First-principles data

Q: What does HSE06 give for the cesium palladium selenide Cs2Pd3Se4 [Fmmm, orthorhombic]?
A: The calculated least direct gap is 2.13 eV and the calculated band gap with spin-orbit coupling is 1.83 eV.

Q: What does r2SCAN+U+rVV10 give for TiGe2F8 [C2/c]?
A: The volume is 14.1 Å³ per atom.

Q: What does r2SCAN+U give for the titanium ruthenium chloride TiRuCl6 [Fdd2, orthorhombic]?
A: The bulk modulus is 27 GPa.

Task: estimate the r2SCAN result for the titanium rhenium nitride TiReN3 [Cmcm, orthorhombic].
Answer: density 9.23 g/cm³, cohesive energy 6.03 eV/atom and states at Fermi level 0.218 per eV per atom